Within DFT-r2SCAN, Ti3Pt [Cmcm] is found to have a lowest Γ-point phonon frequency excluding acoustic modes (imaginary reported as negative) of 61.21 cm⁻¹.